First-principles data

Ge5Ir2La5 (space group No. 12) | r²SCAN | La 5d partial density of states at the Fermi level per eV per La atom 0.51 | La 4f partial density of states at the Fermi level per eV per La atom 0.072 | Ir 5d partial density of states at the Fermi level per eV per Ir atom 0.41 | Ge 4s partial density of states at the Fermi level per eV per Ge atom 0.023 | Ge 4p partial density of states at the Fermi level per eV per Ge atom 0.37